Simulation summary

Task: estimate the r2SCAN ΔSCF on r2SCAN+rVV10 geometries result for an F atom (in F4Mo; bonded to Mo; F-Mo 1.83 Å) of reacted MoF6 (split into F4Mo (on Ga and O) and 2 × F (on Ga)) on bare β-Ga2O3(010) (coverage 0.73 per nm²) (remark: not checked against measurements; the surface is metastable, as it has a lower form; other products may be lower).
Answer: initial-state contribution to the F 1s core-level shift relative to F bonded to Mo in gas-phase MoF6 -0.46 eV

Task: estimate the r2SCAN ΔSCF on r2SCAN+rVV10 geometries result for an F atom (bonded to Br; accepting 2 H bonds from O; one of 3 alike) of intact adsorbed BrF3 on surface-hydroxylated (0001) α-Al2O3 (areal density of bridging OH = 15.3 nm⁻²) (coverage = 0.73/nm2) (remark: not checked against measurements).
Answer: initial-state effect on the fluorine 1s binding-energy shift with respect to F bound to Br in gas-phase BrF3, an average over 3 such atoms -1.87 eV

Q: What does r2SCAN ΔSCF on r2SCAN+rVV10 geometries give for an F atom (bonded to 2 La of the surface) of reacted SF6 (split into F4S (on La) and 2 × F (on La)) on bare h-La2O3(0001) (coverage = 0.83/nm2) (remark: not checked against measurements; other products may be lower)?
A: The initial-state contribution to the F 1s core-level shift relative to F bonded to S in gas-phase SF6 is -3.59 eV.

Task: estimate the r2SCAN ΔSCF on r2SCAN+rVV10 geometries result for an F atom (in a molecule with no bond to the surface; bonded to Cl; accepting an H bond from O; one of 2 alike) of intact adsorbed ClF3 on InGaZnO4 (amorphous, 6.9 surface OH per nm²) (coverage = 0.86/nm2) (remark: not checked against measurements; one small patch, and a learned potential made the glass; the surface is metastable, as it has a lower form; at best metastable, as a reacted form is lower).
Answer: initial-state effect on the fluorine 1s binding-energy shift with respect to F bound to Cl in gas-phase ClF3, an average over 2 such atoms -0.87 eV